Relaxed structures from a DFT study of Fe on Mg's site in MgZnO2 (Pmc21)

They can include metastable forms and reference structures, such as a clean host or a free molecule. Learned potentials proposed many of the starting structures, and made any amorphous part.

A periodic cell (FeMg15O32Zn16, charge -2, net moment 4 μB), relaxed in HSE06 with forces of up to 0.13 eV/Å left:
64
Lattice="-6.5291 5.614 5.1527 -6.5291 5.614 -5.1527 -6.5291 -5.614 5.1527" pbc="T T T"
Mg -9.786 4.661 -2.575
Mg -6.52 4.651 -2.561
O -4.886 3.749 -1.989
O -8.158 3.751 -1.993
O -9.79 6.526 -1.969
Mg -9.8 0.958 -0.005
Mg -6.532 0.961 -0.006
Mg -3.272 0.963 -0.006
Zn -8.16 3.75 0
Zn -11.428 3.759 -0.006
Zn -4.891 3.753 0.002
Mg -9.783 6.567 0.001
Zn -11.385 9.345 -0.016
Fe -13.123 0.909 0.057
O -11.405 1.89 0.597
O -8.164 1.864 0.58
O -4.902 1.866 0.58
O -13.052 4.721 0.607
O -9.787 4.705 0.606
O -6.526 4.703 0.6
O -11.413 7.469 0.582
O -13.031 10.246 0.614
Mg -9.79 -0.952 2.574
Mg -6.522 -0.953 2.569
Zn -14.688 1.874 2.597
Zn -11.426 1.869 2.578
Zn -8.161 1.86 2.571
Zn -4.892 1.859 2.57
Mg -6.523 4.645 2.57
Mg -13.052 4.665 2.576
Mg -9.789 4.659 2.573
Zn -14.688 7.479 2.573
Zn -11.421 7.48 2.572
O -8.156 -1.855 3.152
O -4.891 -1.854 3.157
O -13.057 0.909 3.187
O -9.792 0.913 3.183
O -6.526 0.912 3.178
O -8.159 3.747 3.156
O -4.885 3.747 3.15
O -14.685 3.763 3.163
O -11.421 3.759 3.164
O -16.318 6.529 3.18
O -13.054 6.531 3.179
O -9.791 6.526 3.18
Zn -8.156 -1.819 5.138
Mg -6.523 0.967 5.147
Zn -8.171 3.74 5.144
Mg -13.052 0.961 5.161
Mg -9.799 0.968 5.151
Zn -14.68 3.757 5.154
Zn -11.419 3.755 5.154
O -14.687 1.87 5.732
O -11.423 1.874 5.743
O -8.161 1.86 5.734
O -8.203 -3.689 5.751
O -9.797 -0.894 5.757
O -16.312 4.708 5.759
O -13.05 4.712 5.755
O -9.783 4.714 5.76
Mg -9.787 -0.949 7.723
Zn -14.687 1.867 7.73
Zn -11.429 1.865 7.746
O -13.059 0.9 8.292

A periodic cell (FeMg15O32Zn16, charge +1, net moment 5 μB), relaxed in DD-RSH-CAM with forces of up to 0.16 eV/Å left:
64
Lattice="-6.5291 5.614 5.1527 -6.5291 5.614 -5.1527 -6.5291 -5.614 5.1527" pbc="T T T"
Mg -9.795 4.669 -2.572
Mg -6.525 4.657 -2.552
O -8.159 3.759 -2.003
O -4.892 3.758 -2.002
O -9.79 6.539 -1.975
Mg -9.762 0.94 -0.002
Mg -3.29 0.94 -0.002
Mg -6.526 0.954 0.003
Zn -11.424 3.782 -0.009
Zn -8.156 3.75 -0.008
Zn -4.897 3.751 -0.007
Mg -13.055 6.564 0.003
Mg -9.793 6.561 0.001
Zn -11.387 9.339 -0.009
O -11.475 1.822 0.56
O -8.16 1.87 0.587
O -4.892 1.87 0.587
O -13.055 4.689 0.611
O -9.794 4.689 0.603
O -6.527 4.707 0.603
O -11.425 7.477 0.587
O -13.056 10.385 0.586
Mg -9.787 -0.945 2.581
Mg -6.526 -0.941 2.57
Zn -14.696 1.875 2.618
Zn -11.415 1.874 2.618
Zn -8.153 1.873 2.577
Zn -4.9 1.873 2.577
Mg -6.526 4.642 2.559
Mg -13.055 4.673 2.585
Mg -9.791 4.668 2.572
Zn -14.683 7.48 2.582
Zn -11.427 7.48 2.583
O -8.153 -1.864 3.164
O -4.899 -1.865 3.164
O -13.056 0.92 3.158
O -9.791 0.925 3.178
O -6.526 0.922 3.185
O -14.69 3.755 3.154
O -11.421 3.754 3.153
O -8.155 3.767 3.167
O -4.897 3.767 3.168
O -16.329 6.535 3.187
O -13.055 6.536 3.187
O -9.78 6.535 3.187
Zn -8.157 -1.832 5.144
Mg -13.054 0.95 5.134
Zn -8.194 3.725 5.143
Fe -6.527 -4.658 5.151
Mg -9.789 0.946 5.153
Zn -14.682 3.753 5.151
Zn -11.428 3.754 5.15
O -8.107 -3.792 5.713
O -14.682 1.856 5.733
O -11.428 1.857 5.733
O -8.156 1.863 5.739
O -9.786 -0.925 5.755
O -16.323 4.698 5.762
O -13.055 4.697 5.756
O -9.787 4.698 5.762
Mg -9.791 -0.946 7.724
Zn -14.718 1.887 7.705
Zn -11.391 1.887 7.704
O -13.055 0.914 8.41

A periodic cell (FeMg15O32Zn16, net moment 4 μB), relaxed in DD-RSH-CAM:
64
Lattice="-6.5291 5.614 5.1527 -6.5291 5.614 -5.1527 -6.5291 -5.614 5.1527" pbc="T T T"
Mg -9.79 4.67 -2.577
Mg -6.526 4.66 -2.56
O -8.163 3.756 -1.987
O -4.889 3.755 -1.988
O -9.795 6.533 -1.967
Mg -9.767 0.945 -0.006
Mg -6.526 0.948 -0.003
Mg -3.282 0.945 -0.007
Fe -13.047 0.97 0.027
Zn -8.158 3.747 0.003
Zn -4.895 3.744 0.004
Zn -11.414 3.766 -0.005
Mg -13.055 6.563 0
Mg -9.79 6.564 -0.001
Zn -11.426 9.353 0.002
O -11.363 1.886 0.587
O -8.148 1.859 0.584
O -4.903 1.857 0.587
O -13.058 4.693 0.603
O -9.784 4.704 0.61
O -6.526 4.695 0.601
O -11.42 7.465 0.585
O -13.068 10.256 0.635
Mg -9.794 -0.944 2.575
Mg -6.528 -0.947 2.577
Zn -14.696 1.876 2.594
Zn -11.414 1.875 2.584
Zn -8.155 1.87 2.575
Zn -4.896 1.87 2.579
Mg -13.055 4.667 2.574
Mg -9.789 4.671 2.575
Mg -6.525 4.672 2.574
Zn -14.685 7.486 2.574
Zn -11.424 7.484 2.576
O -8.163 -1.854 3.16
O -4.892 -1.851 3.157
O -13.053 0.923 3.177
O -9.786 0.921 3.183
O -6.526 0.918 3.184
O -14.689 3.767 3.161
O -11.422 3.763 3.159
O -8.159 3.759 3.157
O -4.896 3.759 3.162
O -16.316 6.536 3.179
O -13.055 6.533 3.18
O -9.787 6.538 3.178
Mg -9.791 0.947 5.15
Zn -8.168 3.734 5.149
Zn -8.168 -1.862 5.152
Mg -13.054 0.951 5.157
Zn -14.687 3.752 5.152
Zn -11.426 3.752 5.15
O -8.162 1.848 5.735
O -14.69 1.864 5.723
O -11.418 1.865 5.721
O -8.218 -3.742 5.759
O -9.797 -0.914 5.76
O -16.324 4.695 5.757
O -13.057 4.699 5.761
O -9.792 4.696 5.758
Mg -9.794 -0.944 7.728
Zn -14.689 1.877 7.717
Zn -11.409 1.88 7.712
O -13.047 0.934 8.275

A periodic cell (FeMg15O32Zn16, charge -2, net moment 2 μB), relaxed in DD-RSH-CAM:
64
Lattice="-6.5291 5.614 5.1527 -6.5291 5.614 -5.1527 -6.5291 -5.614 5.1527" pbc="T T T"
Mg -9.788 4.67 -2.57
Mg -6.51 4.656 -2.531
O -8.16 3.764 -1.97
O -4.878 3.752 -1.961
O -9.781 6.53 -1.949
Mg -9.815 0.947 -0.005
Mg -6.524 0.946 -0.001
Mg -3.225 0.925 -0.018
Zn -11.444 3.73 0.008
Zn -8.158 3.728 0.02
Zn -4.871 3.74 0.022
Mg -9.781 6.537 0.013
Zn -11.346 9.324 -0.027
O -8.165 1.835 0.568
O -4.88 1.841 0.57
O -11.433 1.855 0.586
O -13.036 4.744 0.608
O -9.79 4.68 0.608
O -6.521 4.684 0.605
O -11.4 7.449 0.572
O -12.901 10.212 0.686
Mg -9.794 -0.947 2.571
Mg -6.518 -0.947 2.577
Zn -8.161 1.839 2.568
Zn -14.688 1.884 2.598
Zn -11.45 1.862 2.559
Zn -4.875 1.859 2.56
Mg -16.305 4.688 2.57
Mg -13.061 4.684 2.568
Mg -9.793 4.66 2.578
Mg -6.528 4.657 2.581
Zn -14.685 7.5 2.551
Zn -11.434 7.493 2.565
O -8.157 -1.846 3.137
O -8.164 3.722 3.097
O -11.441 3.757 3.144
O -4.867 3.753 3.131
O -4.889 -1.848 3.171
O -13.067 0.913 3.212
O -9.815 0.915 3.17
O -6.506 0.917 3.172
O -14.684 3.775 3.177
O -16.313 6.547 3.182
O -13.059 6.542 3.186
O -9.826 6.531 3.154
Zn -8.16 -1.78 5.135
Mg -9.786 0.993 5.135
Mg -6.529 0.987 5.14
Zn -11.445 3.739 5.139
Zn -8.145 3.857 5.127
Fe -6.721 -4.794 5.201
Mg -13.05 0.94 5.183
Zn -14.675 3.744 5.167
O -14.688 1.848 5.732
O -11.426 1.862 5.729
O -8.159 1.919 5.709
O -8.22 -3.623 5.768
O -9.808 -0.859 5.765
O -16.29 4.702 5.76
O -13.057 4.701 5.765
O -9.877 4.689 5.791
Zn -14.694 1.857 7.745
Zn -11.414 1.883 7.735
O -13.029 0.924 8.248

A periodic cell (FeMg15O32Zn16, charge -2, net moment 4 μB), relaxed in DD-RSH-CAM with forces of up to 0.13 eV/Å left:
64
Lattice="-6.5291 5.614 5.1527 -6.5291 5.614 -5.1527 -6.5291 -5.614 5.1527" pbc="T T T"
Mg -9.787 4.666 -2.577
Mg -6.523 4.658 -2.556
O -8.16 3.753 -1.992
O -4.887 3.754 -1.99
O -9.793 6.526 -1.968
Fe -13.095 0.933 0.044
Mg -9.783 0.951 -0.003
Mg -6.526 0.95 -0.005
Mg -3.277 0.951 -0.008
Zn -8.163 3.745 0.003
Zn -4.889 3.749 0.003
Zn -11.418 3.753 0
Mg -13.054 6.565 -0.001
Mg -9.788 6.558 -0.004
Zn -11.397 9.347 -0.012
O -11.373 1.882 0.609
O -8.151 1.855 0.579
O -4.901 1.858 0.578
O -13.051 4.708 0.609
O -9.785 4.707 0.613
O -6.527 4.696 0.597
O -11.416 7.463 0.577
O -13.029 10.25 0.634
Mg -9.793 -0.942 2.574
Mg -6.523 -0.944 2.575
Zn -14.695 1.876 2.588
Zn -11.415 1.874 2.589
Zn -8.159 1.861 2.574
Zn -4.894 1.863 2.572
Mg -13.052 4.67 2.574
Mg -9.786 4.668 2.577
Mg -6.528 4.667 2.565
Zn -14.692 7.479 2.575
Zn -11.425 7.48 2.571
O -8.159 -1.849 3.147
O -4.894 3.756 3.147
O -4.892 -1.853 3.155
O -13.057 0.916 3.183
O -9.787 0.913 3.195
O -6.525 0.915 3.187
O -14.687 3.768 3.157
O -11.421 3.768 3.164
O -8.155 3.753 3.155
O -16.322 6.529 3.186
O -13.057 6.53 3.183
O -9.795 6.53 3.181
Zn -8.164 -1.829 5.14
Zn -8.158 3.743 5.15
Mg -13.055 0.95 5.16
Mg -9.793 0.955 5.156
Zn -14.681 3.758 5.151
Zn -11.42 3.757 5.157
O -8.216 -3.702 5.739
O -14.692 1.866 5.714
O -11.422 1.867 5.725
O -8.159 1.856 5.732
O -9.798 -0.898 5.764
O -16.314 4.705 5.762
O -13.052 4.709 5.764
O -9.781 4.708 5.763
Mg -9.792 -0.942 7.726
Zn -14.699 1.873 7.713
Zn -11.431 1.866 7.733
O -13.071 0.918 8.281
